Computed values

formula  space group  theory  result
Ag2FeO3  C2  r2SCAN meta-GGA  largest site-resolved magnetic moment 3.78 μ_B; volume magnetization μ$_{0M}$ 0.00 T; energy advantage of parallel spin alignment over the best alternative arrangement -4 meV per magnetic atom
NaMnH$_{3}$  Pm$\bar{3}$m  r2SCAN meta-GGA  ρ 2.76 g cm⁻³; energy above the lowest-energy combination of other phases 34 meV atom⁻¹; cohesive energy 2.41 eV atom⁻¹; D(E$_{F}$) 0.24 per eV per atom
Li2W2P3Cl  P63/mmc  r2SCAN meta-GGA  V/N 15 Å^3/atom
DyRu2Si2  #139  GGA-PBE  K$_{0}$ 153 GPa